First-principles data

When gaseous SnH(SiH3)⁻ (doublet, anion of: hydrido(silyl)tin) is calculated with ωB97X-D3(BJ), the Sn–H distance (center to ligand) is 1.790 Å, the Sn-Si internuclear distance is 2.596 Å and the H-Sn-Si bond angle is 90 deg. When gaseous SnH(CF3)⁺ (doublet, cation of: hydrido(trifluoromethyl)tin) is calculated with ωB97X-D3(BJ), the Sn-H internuclear distance is 1.726 Å, the Sn-C internuclear distance is 2.307 Å and the C-Sn-H bond angle is 112 deg. We ran ωB97X-D3(BJ) on gaseous SnHCl (name: chlorohydridotin) and found that its Sn-H internuclear distance is 1.767 Å, its Sn-Cl internuclear distance is 2.357 Å and its Cl-Sn-H bond angle is 93 deg. We ran PBE0-D3(BJ) on gaseous SnH2(OMe2) and found that its central-atom-to-ligand Sn-H distance is 1.785 Å, its central-atom-to-ligand Sn-O distance is 2.372 Å, its intrinsic atomic orbital charge on the central Sn is 0.22 e and its q_Bader(Sn), central atom is 0.85 e. We ran ωB97X-D3(BJ) on gaseous SnH2I2⁻ (doublet, anion of: dihydridodiiodotin) and found that its Sn–H distance (center to ligand) is 1.731 Å, its Sn–I distance (center to ligand) is 2.880 Å, its H–Sn–H valence angle is 104 deg, its smallest H–Sn–I valence angle is 97 deg, its max. bond angle H-Sn-I is 98 deg and its I–Sn–I valence angle is 156 deg. We ran ωB97X-D3(BJ) on gaseous SnH(CF3)⁻ (doublet, anion of: hydrido(trifluoromethyl)tin) and found that its Sn-H internuclear distance is 1.787 Å, its Sn-C internuclear distance is 2.293 Å and its C-Sn-H bond angle is 89 deg. We ran ωB97X-D3(BJ) on gaseous SnH(SiH3) (name: hydrido(silyl)tin) and found that its Sn–H distance (center to ligand) is 1.762 Å, its Sn-Si internuclear distance is 2.601 Å and its H-Sn-Si bond angle is 88 deg. We ran ωB97X-D3(BJ) on gaseous SnH2(CO)⁺ (doublet, cation of: carbonyldihydridotin) and found that its Sn–H distance (center to ligand) is 1.700 Å, its Sn-C internuclear distance is 2.401 Å, its C-Sn-H bond angle is 94 deg and its H–Sn–H valence angle is 121 deg.